Within r²SCAN+rVV10 shifted to the HSE06 gap, C19H16O (Cc) is found to have a refractive index at 589 nm (nearly perpendicular to the ab plane) of 1.68, a refractive index at 589 nm (along b) of 2.04 and a refractive index at 589 nm (at 4° from a) of 2.16.